First-principles data

## WInO4 [Cmmm], at T = 600 K
r2SCAN+U results
κL along a in a single 100 nm grain: 7.5 W/(m K)
lattice thermal conductivity κL of an individual 100 nm crystallite along the b axis: 5.6 W/(m K)
c-axis lattice thermal conductivity of a single 100 nm grain: 13 W/(m K)

## AlCa3As3 [Pnma], at T = 600 K
DFT-r2SCAN results
κL along a in a single 100 nm grain: 0.90 W/(m K)
lattice thermal conductivity κL of an individual 100 nm crystallite along the b axis: 1.6 W/(m K)
c-axis lattice thermal conductivity of a single 100 nm grain: 0.78 W/(m K)

## ordered ZnSe0.5S0.5 [R3m], at T = 300 K
DFT-r2SCAN results
κL along a in a single 100 nm grain: 7.3 W/(m K)
lattice thermal conductivity κL of an individual 100 nm crystallite along the b axis: 7.3 W/(m K)
c-axis lattice thermal conductivity of a single 100 nm grain: 6.2 W/(m K)

## AuAgF6 [P312], at T = 300 K
DFT-r2SCAN results
κL along a in a single 100 nm grain: 0.91 W/(m K)
lattice thermal conductivity κL of an individual 100 nm crystallite along the b axis: 0.91 W/(m K)
c-axis lattice thermal conductivity of a single 100 nm grain: 1.8 W/(m K)

## Cr2AgYO8 [I-4m2], at T = 300 K
DFT-r2SCAN results
κL along a in a single 100 nm grain: 1.8 W/(m K)
lattice thermal conductivity κL of an individual 100 nm crystallite along the b axis: 1.8 W/(m K)
c-axis lattice thermal conductivity of a single 100 nm grain: 1.9 W/(m K)

## Cr4BaS7 [P2_1/c], at T = 600 K
DFT-r2SCAN results
κL along a in a single 100 nm grain: 0.72 W/(m K)
lattice thermal conductivity κL of an individual 100 nm crystallite along the b axis: 0.68 W/(m K)
c-axis lattice thermal conductivity of a single 100 nm grain: 1.1 W/(m K)

## LiBaZr2F11 [I4/m], at 300 K
DFT-r2SCAN results
κL along a in a single 100 nm grain: 2.0 W/(m K)
lattice thermal conductivity κL of an individual 100 nm crystallite along the b axis: 2.0 W/(m K)
c-axis lattice thermal conductivity of a single 100 nm grain: 1.2 W/(m K)

## perovskite MnCaO3 [Pnma], at T = 600 K
r2SCAN+U results
κL along a in a single 100 nm grain: 3.9 W/(m K)
lattice thermal conductivity κL of an individual 100 nm crystallite along the b axis: 3.9 W/(m K)
c-axis lattice thermal conductivity of a single 100 nm grain: 3.7 W/(m K)

## TiAl3Mg2S8 [R-3m], at T = 600 K
DFT-r2SCAN results
κL along a in a single 100 nm grain: 2.9 W/(m K)
lattice thermal conductivity κL of an individual 100 nm crystallite along the b axis: 2.9 W/(m K)
c-axis lattice thermal conductivity of a single 100 nm grain: 2.8 W/(m K)

## ordered K0.5Na0.5MgSi2O5F [C2/m], at T = 300 K
DFT-r2SCAN results
κL along a in a single 100 nm grain: 9.8 W/(m K)
lattice thermal conductivity κL of an individual 100 nm crystallite along the b axis: 9.8 W/(m K)
c-axis lattice thermal conductivity of a single 100 nm grain: 1.0 W/(m K)

## Sr2Bi2O2Se3 [C2/m], at 600 K
DFT-r2SCAN results
κL along a in a single 100 nm grain: 0.47 W/(m K)
lattice thermal conductivity κL of an individual 100 nm crystallite along the b axis: 1.2 W/(m K)
c-axis lattice thermal conductivity of a single 100 nm grain: 0.43 W/(m K)

## Y6Sr2BaO12 [P-6], at T = 600 K
DFT-r2SCAN results
κL along a in a single 100 nm grain: 1.2 W/(m K)
lattice thermal conductivity κL of an individual 100 nm crystallite along the b axis: 1.2 W/(m K)
c-axis lattice thermal conductivity of a single 100 nm grain: 2.4 W/(m K)

## Al2Mg3N4 [C2/c], at T = 300 K
DFT-r2SCAN results
κL along a in a single 100 nm grain: 5.9 W/(m K)
lattice thermal conductivity κL of an individual 100 nm crystallite along the b axis: 6.2 W/(m K)
c-axis lattice thermal conductivity of a single 100 nm grain: 6.7 W/(m K)

## SrMgP3O2N5 [P21/c], at 300 K
DFT-r2SCAN results
κL along a in a single 100 nm grain: 2.9 W/(m K)
lattice thermal conductivity κL of an individual 100 nm crystallite along the b axis: 2.7 W/(m K)
c-axis lattice thermal conductivity of a single 100 nm grain: 2.3 W/(m K)

## ZrHf2Mg3N6 [C2/m], at T = 300 K
DFT-r2SCAN results
κL along a in a single 100 nm grain: 8.4 W/(m K)
lattice thermal conductivity κL of an individual 100 nm crystallite along the b axis: 8.0 W/(m K)
c-axis lattice thermal conductivity of a single 100 nm grain: 4.5 W/(m K)

## NASICON-type MnTi4P6O24, at T = 300 K
r2SCAN+U results
κL along a in a single 100 nm grain: 1.8 W/(m K)
lattice thermal conductivity κL of an individual 100 nm crystallite along the b axis: 1.8 W/(m K)
c-axis lattice thermal conductivity of a single 100 nm grain: 1.4 W/(m K)